Simulation summary

BeSnSb2 (I-42d) by HSE06 -> minimum vertical separation between the two lowest conduction bands near the CBM (HSE06, up to 5 eV) 0.00 eV
K2Zn5As4 (Cmcm) by HSE06 -> minimum vertical separation between the two lowest conduction bands near the CBM (HSE06, up to 5 eV) 0.32 eV